Calculated properties

Calculations on InGaAsSb (P3m1) with revTPSS yield a DOS within ~0.4 eV of E_F of 0.071 states/eV per atom. Calculations on a SnSi(100) slab (Pmma) (8.5 Å film, hydrogen-capped) with DFT (PBEsol) yield a DOS within ~0.2 eV of E_F of 0.044 states/eV per atom. With MACE-MPA-0 (machine-learned potential), we obtain for SrPbCuO3 (Imm2) (remark: without LO-TO splitting) a maximum zone-center phonon frequency (no LO-TO splitting) of 470 cm⁻¹. With DFT (PBE), we obtain for a niobium phosphide(110) slab (I41md) (4.7 Å film) a work function Φ of 4.60 eV.